Computed values

r²SCAN+rVV10 predicts that BiAuSc2O6 in #12 has an average volume per atom of 13.1 Å^3/atom.

r²SCAN+rVV10 predicts that CsCuS in Cmcm has an average volume per atom of 32.6 Å^3/atom.

r2SCAN gives ZnTi6N4 in #63 a formation energy per atom of -1.53 eV/atom.

r²SCAN+rVV10 gives WBi in #115 a formation energy per atom of 0.06 eV/atom.

r2SCAN gives TlYbZnCl7 in #8 a density ρ of 3.81 g cm⁻³, a formation energy ΔEcp relative to the most competing phases of 115 meV/atom and a crystal binding energy relative to isolated atoms of 3.00 eV/atom.

r2SCAN gives NaAgCuAuS2 in #119 a formation energy per atom of -0.49 eV/atom.

HSE06 gives Cd17Br32 in #148 a calculated bandgap energy of 0.18 eV.

r2SCAN gives Sc3PtC4 in Immm a density ρ of 6.67 g cm⁻³, a formation energy ΔEcp relative to the most competing phases of 71 meV/atom, a crystal binding energy relative to isolated atoms of 6.60 eV/atom and an electronic DOS g(EF) of 0.17 per eV per atom.

HSE06 gives tetragonal CuRh2O4 a calculated smallest direct gap of 1.56 eV, a density ρ of 7.36 g cm⁻³ and a formation energy ΔEcp relative to the most competing phases of -16 meV/atom.

r²SCAN+U+rVV10 gives Fe6O8(OH)2·H2O in #5 a total magnetic moment per atom of 0.00 μB per atom.

r2SCAN gives Cu2Mo2O5 in #12 a calculated bandgap energy of 0.00 eV.

HSE06 predicts that Mo9O26Cl2 in #8 has a calculated bandgap energy of 2.62 eV.

r2SCAN gives a (105) slab of Cu2RhIrRe2S8 in #82 (remark: perhaps lowered by a distortion) an E_surf of 1.01 J/m².

r2SCAN predicts that Y3Fe4Si6 in #65 has a maximum magnetic moment on an individual atom of 2.62 μ_B, a saturation magnetisation μ_0M_s of 0.00 T, an abs(P(EF)) of 0.00 % and an E(lowest non-FM order) − E(FM) of -6 meV per magnetic atom.

r2SCAN predicts that NbPO5 in #46 has a formation energy per atom of -2.43 eV/atom.

r2SCAN gives a (221) slab of Tb2CdGe2 in #127 an E_surf of 1.21 J/m².